We ran MS0 on Mo-site Pb (Pb_Mo) in B2 MoW (Pm-3m) (doped with 25% lead) and found that its electronic DOS in a window of about ±0.4 eV centered on the Fermi energy is 0.831 states/eV per atom.